Computed values

Formula & Space group & Functional & Heat of formation [eV atom⁻¹] \\
\hline
Ir₂CeGe₂ & P4/nmm & r2SCAN & -0.9 \\